Computed values

NiCrGd₂Si₄ (Pmmn, no. 59), (100) surface plane
functional: r²SCAN
surface energy: 1.7 J/m2

PdTe₇O₁₅ (P1, no. 1), (1̄11) surface plane
functional: r2SCAN+rVV10
surface energy: 0.6 J/m2

ScMo2Re2C4 (P-3m1), (01-13) surface
functional: r²SCAN
surface energy: 2.7 J/m2

HfTaCo2 (Fm-3m), (110) surface
functional: r²SCAN
surface energy: 2.4 J/m2

β-C2S (P2₁/c, no. 14), (001) surface plane
functional: r²SCAN
surface energy: 1.0 J/m2

VNiB (Pnma), (112) surface, no spin
functional: r²SCAN
surface energy: 3.2 J/m2

SrO2 (I4/m), (310) surface
functional: r²SCAN
surface energy: 0.3 J/m2

NbV4CrAu2 (P-4m2), (100) surface
functional: r²SCAN
surface energy: 2.2 J/m2

Co3Se4 (C2/c), (20-1) surface
functional: r²SCAN
surface energy: 0.6 J/m2

Be4Ga2Ge3SiN10 (P21), (102) surface
functional: r²SCAN
remark: may be polar
surface energy: 1.9 J/m2

CoMnLuSi₂ (P4/nmm, no. 129), (103) surface plane
functional: r²SCAN
surface energy: 1.8 J/m2

FeMn₃ (P4/mmm, no. 123), (001) surface plane
functional: r²SCAN
surface energy: 2.0 J/m2